| Compound | Space group | Case | Theory | Remark | Vacancy–solute binding energy, positive for attraction [eV] |
|---|---|---|---|---|---|
| AuAl2 | Fm-3m | vacancy-assisted molybdenum migration, on the Al sublattice, in a pair with one Al vacancy | optB86b-vdW on r2SCAN geometries | not checked against measurements; may not be converged with the cell's size; a moment differs between the k-meshes | 1.23 |
| RuSi | Pm-3m | Be migration by the vacancy mechanism, on Si's site, paired with a vacancy of Si | RPBE on r2SCAN geometries | not checked against measurements; may not be converged with the cell's size | -0.22 |